First-principles data

ZrSi$_2$ (zirconium disilicide) in Cmcm, vacancy-hydrogen pair ($\mathrm{V_{Zr}}$–$\mathrm{H_{i}}$) / PBEsol + defect scattering theory (remark: not checked against measurements) / direction-averaged residual resistivity per atomic percent in the dilute limit: 35.6 μΩ cm per at.%
Al$_6$Re in Cmcm, vacancy-oxygen pair ($\mathrm{V_{Al}}$–$\mathrm{O_{i}}$), vacancy on the 8g Al site, in a hole beside the vacant site / r2SCAN + defect scattering theory (remark: not checked against measurements; only the initial slope, as a whole at.% may add far less) / direction-averaged residual resistivity per atomic percent in the dilute limit: 69.8 μΩ cm per at.% / a-axis residual resistivity per atomic percent in the dilute limit: 107 μΩ cm per at.% / dρ_0,b/dc (c → 0): 51.2 μΩ cm per at.% / Δρ$_0$,c per at.% in the dilute limit: 51.8 μΩ cm per at.%
CoSi$_2$ (cobalt disilicide) in Fm-3m, fluorine in an interstitial position, after kicking one cobalt atom out of its site / RPBE + defect scattering theory (remark: not checked against measurements; less reliable, as a host atom has left its site) / residual resistivity per atomic percent in the dilute limit: 28.1 μΩ cm per at.%
PtAl$_2$ (platinum dialuminide) in Fm-3m, vacancy-nitrogen pair ($\mathrm{V_{Al}}$–$\mathrm{N_{i}}$) / RPBE + defect scattering theory (remark: not checked against measurements; only metastable, as the same atoms are lower as a pair) / residual resistivity per atomic percent in the dilute limit: 17.3 μΩ cm per at.%